Calculated properties

Task: estimate the DFT (LDA) result for tetragonal iron(II) telluride (P4/nmm) (remark: doubtful: it includes the strain energy of another functional's geometry).
Answer: ΔE_f -0.04 eV/atom

Task: estimate the PET-OMAD-S (machine-learned potential) result for Sb3V3N8 (Pm).
Answer: arithmetic mean of the Voigt and Reuss shear moduli 22.14 GPa, modulus of elasticity (Hill average) 54.48 GPa, ν_VRH 0.231, polycrystalline longitudinal sound velocity 3.678 km/s, transverse acoustic velocity v_T in polycrystalline form 2.177 km/s and Debye temperature from elastic constants 284.9 K

Task: estimate the Stillinger-Weber (force field) result for wurtzite gallium(III) nitride (+3.6% biaxial strain in the (0001) plane).
Answer: E_strained − E_unstrained 36.63 meV atom⁻¹ and average in-plane stress (σ_xx + σ_yy)/2 (tensile > 0) 13.70 GPa

Q: What does PBE+U give for TeMoO6 (P4/mmm) (at 2.5 GPa)?
A: The density of states within about 0.2 eV of the Fermi energy is 0.113 states/eV per atom.